Computed values

formula  space group  case  method  remark  result
Na2GeOsO6  P1  -  r2SCAN  -  principal EFG component V_zz at the Os site -21.1 ×10²¹ V/m²; asymmetry parameter η of the Os EFG tensor 0.41
CrNaSe2  R-3m  -  r²SCAN+SOC  -  μ_orb of Cr (spins ∥ c) 0.003 μB; μ_orb of Se (spins ∥ c) 0.005 μB; m_L(Cr) with spins along the a direction -0.001 μB
La3BiO3  C2/m  -  r²SCAN+SOC  The undoped crystal's own electrons and holes change the coefficient by 10 μV/K or more up to 10¹⁸ per cm³ at 600 K and up to 10¹⁹ at 900 K, and the second set's often at heavier doping and lower temperature too. Those values hang on the gap, and on giving electrons and holes the same relaxation time. r2SCAN usually makes a gap too narrow  300 K conductivity-to-relaxation-time ratio (undoped) 9.2e-06 ×10¹⁸ per Ω m s
IrCsPoO6  Imma  -  r2SCAN  -  electronic density of states N(E_F) with SO coupling 0.22 per eV per atom
Am2O2Cl  P-3m1  -  r2SCAN  -  lowest plasmon energy 13.29 eV; hyperbolic bandwidth 0.00 eV
SnHgAg2Te2Se2  C2  -  GW (G0W0@HSE06)  -  calculated band gap 0.64 eV
2H-WS2  -  Hf_W defect  HSE06  this method failed its lab check on such levels  (0/1-) level relative to the valence band maximum 0.23 eV
PbO2  C2/m  -  HSE06+SOC  -  Seebeck coefficient S of the undoped material at 600 K -535 μV/K; Seebeck coefficient S of the undoped material at 900 K -356 μV/K
IrHCl4  C2/c  -  r²SCAN+rVV10  -  principal EFG component V_zz at the Ir site 5.70 ×10²¹ V/m²; asymmetry parameter η of the Ir EFG tensor 0.15; magnitude of e²qQ/h at the Ir site 112 MHz; frequency of the uppermost Ir NQR line 56.5 MHz
Ag2PF6  C2/c  -  r2SCAN  -  hyperbolic bandwidth 1.91 eV
Co2GaAl  P4/mmm  -  r2SCAN  -  Curie-Weiss temperature θ_CW -140 K
VNbCu6Te8  P-42m  v_Te defect, 4n position, fractional coordinates 0.25, 0.25, 0.37  r²SCAN+rVV10 with HSE06 band edges  further charges may be stable  unpaired electron count at charge 0 2